Calculated properties

hybrid DFT (HSE06) gives CdHg3O4 in Pm-3m (remark: doubtful: the cell and its end members may not have kept one structure) an energy of mixing from CdO and HgO in the Fm-3m structure of 6.460 meV/atom.